Simulation summary

r2SCAN meta-GGA run on zinc-blende aluminum nitride finished: computed energy gap = 3.9 eV [lab value: band gap 5.34 eV (zinc blende, indirect)]
r2SCAN meta-GGA run on monoclinic Al5N6Y (C2/m, no. 12) finished: average distance d_avg from Al to the 6 nearest atoms = 2.081 Å
DFT (PBEsol) run on Cu2GaBS4 (I-4) finished: formation energy from the elements = -0.5 eV/atom
DFT (PBE) run on (010)-oriented orthorhombic GeSiW surface (Pmmn, no. 59), film thickness 8.1 Å finished: mean distance to the closest neighbouring atom = 2.609 Å, film thickness measured between the outermost atomic centers = 7.033 Å, minimum distance between any two atoms = 2.519 Å